First-principles data

| Compound | Space group | Case | Theory | Remark | Result | observed |
|---|---|---|---|---|---|---|
| HgZn4Te5 | R3m | at 2 GPa | HSE06 | - | volume strain εV -3.916 % | - |
| SiS2 (silicon disulfide) | Pnnm | - | AFQMC | - | cohesive energy per atom 4.016 eV atom⁻¹ | SiS2 (Ibam): cohesive energy = 4.21 eV per atom (heats of formation) |
| GeMg2O6Si | R3 | - | PBEsol | - | average electron effective mass 0.40 m0 | - |
| Al2GaP2Sb | Imm2 | - | LAK | - | enthalpy of formation -0.48 eV atom⁻¹ | - |
| Mg3Pt3Ge | R-3m | - | PBEsol | - | enthalpy of formation -0.60 eV atom⁻¹ | - |
| TaNbSi | Fmmm | - | PET-OMAD-S (machine-learned potential) | - | cell volume per atom 15.9 Å3/atom | - |
| In2P4SnZn | I-42m | - | PBEsol+D3(BJ) | - | enthalpy of formation -0.14 eV atom⁻¹ | - |
| Br2CdF2Rb2 | I4/mmm | at the lattice parameters of Rb2CdF2Cl2 | BEEF-vdW | without LO-TO splitting | maximum zone-center phonon frequency (no LO-TO splitting) 276 cm^-1 | - |